At the DFT-PBEsol level, Ti3C (01-17) [P-3m1, trigonal] shows a work function of 3.93 eV. At the r²SCAN+rVV10 level, Zn3SbTe2 (211) [Imm2, orthorhombic] shows a surface energy of 0.45 J/m². According to r²SCAN+rVV10, (COS)(CO2)7 [P1, triclinic] has a formation energy of -1.27 eV per atom. According to DFT-r2SCAN, Sm2SnSb (10-11) [R-3m, rhombohedral] has a work function of 2.96 eV.